EAM (force field) predicts that trigonal Ti2Ta (P3m1, no. 156) has a Voigt–Reuss–Hill shear modulus of 42.42 GPa, a Young's modulus (Voigt–Reuss–Hill average) of 114.9 GPa, a C11 of 220.6 GPa, a C12 of 101.1 GPa, a C13 of 76.55 GPa and a C33 of 237.2 GPa.